Calculated properties

compound  space group  method  net moment [μB per atom]
MgCr₅Se₈  F4̄3m  DFT-HSE06  1.14